1. trigonal Fe2In in P-3m1: HSE06 density of states within about 0.4 eV of the Fermi level 0.283 states/eV per atom, spin polarisation near the Fermi level -25.13 %, largest spin moment on one atom 2.910 μB
2. monoclinic RhLiZnGa in Pm, (1+1) SL: r²SCAN density of states within about 0.4 eV of the Fermi level 0.279 states/eV per atom